Computed values

ZnPO3F [P-1] | r²SCAN | conduction-band effective mass at 4° from the a axis 0.47 m_e | effective mass of electrons (13° from the normal to the a–c plane) 0.53 m_e | electron effective mass at 21° from the c axis 0.65 m_e
CoMnO4 [P-1] | r2SCAN+U | effective electron mass at 3° to the [011] direction 0.31 m_e | effective electron mass at 3° to the [01−1] direction 0.40 m_e | electron effective mass m* along a direction tilted 2° from the reciprocal axis a* 1.2 m_e